Computed values

Compound & Symmetry & System & Method & Remark & Result \\
\hline
reaction MoOCl4(g) + 6 SiHCl3(g) + H2(g) → MoSi2(s) + 4 SiCl4(g) + 6 HCl(g) + H2O(g) & - & - & ωB97M-V with measured sublimation enthalpies and rev-vdW-DF2's formation energy of the solid & this method missed its lab check & heat of reaction at 298 K (ΔH) -1.17 eV \\
ZnEt2 adsorbed on Ge(100)-(2×1), with one Cl on each dimer atom & - & adsorbed without dissociation, 0.78/nm² & HSE06-D3//r2SCAN+rVV10 & not checked against measurements; at best metastable, as a reacted form is lower in r2SCAN+rVV10 & adsorption energy (negative if bound) -0.42 eV \\
alpha-quartz SiO$_2$ & - & interstitial Hf diffusion, path: the lowest for long-range travel along one line, charge +4 & r²SCAN & depends on the cell's size; a rival form or path lies close; not checked against measurements & migration barrier at a hydrostatic volumetric strain of -1.5% 1.099 eV; migration barrier at a hydrostatic volumetric strain of +1.5% 1.033 eV; migration energy at -2% biaxial strain in the (001) plane 1.323 eV; migration energy at +2% biaxial strain in the (001) plane 0.762 eV; migration energy at -1% strain under uniaxial stress along [100], most favorable orientation 1.135 eV; migration energy at +1% strain under uniaxial stress along [100], most favorable orientation 1.035 eV \\
amorphous phase of InGaZnO$_4$ (270 K/ps quench) & - & Zn atom (bonded to 4 O; 3.28 Å from the defect) at interstitial H (charge -1; as H on metal; nearest metals Zn at 1.7 Å, In at 1.8 Å, Ga at 2.5 Å, Zn at 3.3 Å and Zn at 3.3 Å) & HSE06 on r2SCAN geometries & such values missed their lab check; a learned potential made the glass; usually not the lowest form at this charge & zinc-67 quadrupolar coupling C_Q -16.2 MHz \\
RuH* → Ru* + H* on Al-terminated RuAl(100) & - & - & RPBE//rev-vdW-DF2 & this method puts whole depositions too far uphill & Δ$_r$E for separately adsorbed species 0.16 eV \\
Mo(C$_2$H$_5$)I$_3$ adsorbed on the Mo(110) surface & - & - & rev-vdW-DF2 & this method missed its lab check; some starts fell apart, so it may be short-lived & formation energy taking Mo(s), CH$_4$(g), HI(g) and H$_2$(g) as the reference states -5.45 eV \\
dissociative electron ionisation of an isolated CoClBr molecule into CoBr⁺, atomic chlorine and 2 outgoing electrons & - & - & B2GP-PLYP-D3(BJ)//ωB97X-D3(BJ) & not checked against measurements & E$_{th}$ (thermochemical, 0 K) 12.69 eV \\
elementary step BCl$_2$* → BCl* + Cl* on B-covered Ru(0001) with 23.6 preadsorbed B atoms per nm² & - & simulation cell of 1.02 nm² in the surface plane & rev-vdW-DF2 & this method missed its lab check on clean surfaces' barriers; the layer has a lower arrangement that the search missed; the barrier may be too high, as the path starts above the reactants' lowest state; the surface itself rearranges; the layer rearranges into a lower form than its reference; the search may have missed a lower arrangement of the layer & forward activation barrier from the adsorbed reactant 0.59 eV; difference in gas-referenced transition-state energy between the covered and clean surfaces (covered − clean) 0.78 eV \\
amorphous oxide with a metal composition of In:Ga:Zn = 5:1:6 & - & Zn atom (bonded to 5 O; to 4 O without the defect; 2.34 Å from the defect) at an O vacancy holding two H (charge +2; as one H on metal and a hydroxyl; the missing O was bonded to 1 In and 3 Zn; nearest metals Zn at 1.8 Å, In at 2.0 Å, Zn at 2.4 Å, Zn at 2.4 Å and In at 3.6 Å) & LAK on r2SCAN geometries & such values missed their lab check; a learned potential made the glass; includes a lasting rearrangement of the glass & zinc-67 quadrupolar coupling C_Q 16.1 MHz \\
reaction CH$_2$CHC(O)CHCCHC* + O* → CHCHC(O)CHCCHC* + OH* on the Ni(111) surface & - & - & harmonic transition-state theory on optB88-vdW//rev-vdW-DF2 & the same calculation in rev-vdW-DF2 missed its lab check on barriers & log10 of the forward reaction rate per site in s⁻¹ at unit coverages and 200 °C -2.5; log10 of the forward reaction rate per site in s⁻¹ at unit coverages and 300 °C 0.2; log10 of the forward reaction rate per site in s⁻¹ at unit coverages and 400 °C 2.1; log₁₀(k_−1/s⁻¹), reverse step, per site with θ = 1 for each reacting adsorbate, T = 300 °C 3.2 \\
Ruddlesden-Popper Sr4Ti3O10 with 2 La for Sr and 2 Al for Ti in 2 formula units & - & lowest arrangement found, stress-free, space group C2, the ideal Ruddlesden-Popper cell's axes a ≤ b & PBEsol on r2SCAN+rVV10 geometries & not checked against measurements & mean Born dynamical charge of aluminum in the a direction 3.77 e; mean Born effective charge Z*$_{bb}$ of Al 3.77 e; site-averaged BEC of Al along c 3.44 e; mean Born dynamical charge of titanium in the a direction 6.24 e; mean Born effective charge Z*$_{bb}$ of Ti 6.24 e; site-averaged BEC of Ti along c 5.42 e \\
HfZrO4 & P-1 & interstitial Na, an ordered alloy, with the pure elements as reservoirs & rev-vdW-DF2 with HSE06 band edges & a lower state may be missing; not checked against measurements & defect formation enthalpy with the Fermi energy at midgap 1.05 eV; most stable charge state with the Fermi level at midgap 1 e \\
gas-phase dissociation SiH2Me2 → SiHMe2 + H & - & - & B2GP-PLYP-D3(BJ)//ωB97X-D3(BJ) & not checked against measurements & bond dissociation energy at 0 K 3.89 eV \\
gas-phase insertion Pt(CH3)3Cp + SiH2 → Pt(SiH2CH3)(CH3)2Cp & - & - & ωB97X-D3(BJ) & - & q$_{Hirshfeld}$(Pt) in the product 0.40 e; q$_{Hirshfeld}$(Si) in the product 0.20 e \\
AbbA BcA-stacked parallel SnS$_2$-on-GaS heterobilayer & - & registry given bottom first, anions in caps, strained to a shared lattice constant a & HSE06-D3(BJ) on r2SCAN+rVV10 geometries & not checked against measurements & electrostatic potential of the top vacuum region relative to the bottom one -15.1 mV \\
bare Co(0001) & - & reaction [C4H7O]* + HfCl4 → Cl* + [C4H7O]HfCl3* at a full inhibitor layer of butanal (bound by butanal → C4H7O* + ½ H2; 6.1 per nm²), less one molecule per cell,, 1.47 nm² cell & rev-vdW-DF2//r2SCAN+rVV10 & not checked against measurements; the reference layer relaxed to a lower form; the top may be a constrained point on the way into the layer & energy of the transition state with respect to the separated reactants 0.66 eV \\